Simulation summary

According to r²SCAN+U, BiMn(BO3)2 (space group P-1, No. 2) (T/K = 600) has a median mean free path (MFP) of heat-conducting phonons of 4.6 nm, a median phonon group velocity (heat-carrying modes) of 2.6 km/s and a median relaxation time of heat-carrying phonons of 2.2 ps.